We ran WC on Zn2HgS2Te (space group Cm) and found that its mean electron mass is 0.09 m_e.
We ran PBEsol on LiHfRhGe (space group F-43m) and found that its mean electron mass is 0.59 m_e.